Q: What does HSE06 hybrid DFT give for Ba2ZnBi2 (space group Ibam) (-2.4% uniaxial strain along [010])?
A: The computed Eg is 0.5 eV.

Q: What does vdW-DF-C09 give for CoNb2 (space group P-3m1) (keeping the Nb2Ru lattice)?
A: The computed Eg is 0.0 eV.

Task: estimate the HSE06 hybrid DFT result for CoAu4Ni2Cu (space group P4mm) (remark: doubtful: the cell isn't fully relaxed).
Answer: computed Eg 0.0 eV

Q: What does HSE06 hybrid DFT give for β-tin(II) selenide (space group Cmcm)?
A: The computed Eg is 0.5 eV.
When SnSe (Pnma) is measured, the band gap is 0.9 eV (indirect).

Task: estimate the DD-RSH-CAM+SOC result for Cd2MgTe3 (space group C222) (C222 ordering, 27% unlike pairs).
Answer: computed Eg 1.5 eV

Task: estimate the r2SCAN meta-GGA result for ordered Ga0.6Al0.4P0.8Sb0.2 (space group R3m).
Answer: computed Eg 0.3 eV

Q: What does HISS give for Ni4Pd3 (space group Imm2) (non-spin-polarized)?
A: The computed Eg is 0.0 eV.

Q: What does AM05 give for RuMo3Nb4 (space group Pmmm) (biaxially strained by +2% in the (001) plane)?
A: The computed Eg is 0.0 eV.

Q: What does r2SCANh give for Ga2AlIn3As3Sb3 (space group P31m)?
A: The computed Eg is 0.6 eV.

Q: What does PBEsol+DMFT give for SnInNi2 (space group Ama2) (under 4 GPa pressure)?
A: The computed Eg is 0.0 eV.

Task: estimate the LAK result for WHfSi2C4 (space group P3m1) (P3m1 ordering, 20% unlike pairs).
Answer: computed Eg 0.0 eV

Task: estimate the HSE06+D3(BJ) result for CH6F6N3As (space group R-3m).
Answer: computed Eg 5.5 eV

Task: estimate the LAK result for La5As4Bi (space group I4/mmm).
Answer: computed Eg 0.0 eV

Task: estimate the WC result for aluminium antimonide (space group P6_3/mmc).
Answer: computed Eg 0.0 eV
When AlSb (F-43m) is measured, the band gap is 1.58 eV (indirect).

Q: What does r2SCAN+D3(BJ) give for Si2H7N3O2 (space group P-1)?
A: The computed Eg is 3.8 eV.

Task: estimate the TASK result for Ge5Te6 (space group R-3m) (biaxially strained by -1% in the (0001) plane).
Answer: computed Eg 0.0 eV

Q: What does HSE06+D3(BJ) give for C7H7N5O2S (space group P-1) (under 1.5 GPa pressure)?
A: The computed Eg is 4.7 eV.

Task: estimate the DD-r2SCANH result for C4H8N2O2Se (space group P-1) (under biaxial strain of +1% in the (010) plane, other dimensions fixed).
Answer: computed Eg 4.9 eV

Task: estimate the DFT (PBEsol) result for Pb2Ge3O8 (space group C2/m).
Answer: computed Eg 3.0 eV

Task: estimate the r2SCAN meta-GGA result for CoAg (space group R-3m) (+0.8% biaxial strain in the (0001) plane).
Answer: computed Eg 0.0 eV

Task: estimate the DFT (PBEsol) result for Al3In2N3P2 (space group R3m) (keeping the Ga2Al3N3P2 lattice).
Answer: computed Eg 0.0 eV

Q: What does DFT (PBEsol) give for Sc3C2 (space group R-3m)?
A: The computed Eg is 0.0 eV.

Task: estimate the HSE06 hybrid DFT result for Si2CO6 (space group C2) (biaxially strained by +1.5% in the (001) plane).
Answer: computed Eg 8.1 eV

Q: What does HSE06 hybrid DFT give for ordered BeZnS0.5Te1.5 (space group R3m) ([11-20]–[0001] shear strain: +1.12%)?
A: The computed Eg is 1.7 eV.

Q: What does r2SCAN meta-GGA give for KZnCoH6 (space group P312) (at 20 GPa)?
A: The computed Eg is 0.3 eV.

Task: estimate the HSE03 result for SrMoO3 (space group Imma) (+1.6% biaxial strain in the (001) plane).
Answer: computed Eg 0.0 eV

Q: What does HSE06 hybrid DFT give for ordered Cd2Ge0.5Si0.5O4 (space group P2/m) (biaxially strained by +0.8% in the (010) plane)?
A: The computed Eg is 2.3 eV.

Task: estimate the CAM-B3LYP result for Rb2TaSBr5 (space group I4mm).
Answer: computed Eg 5.8 eV

Q: What does PBEsol+DMFT give for MoZr4CN4 (space group Imm2)?
A: The computed Eg is 0.0 eV.

Q: What does rVV10 give for WNbSe4 (space group Pm)?
A: The computed Eg is 0.0 eV.

Q: What does HSE06+D3(BJ) give for InSbSSe2 (space group P3m1) ([11-20] axis strained uniaxially by -0.5%)?
A: The computed Eg is 0.8 eV.

Q: What does HSEsol give for W3Te4 (space group P63/m)?
A: The computed Eg is 0.0 eV.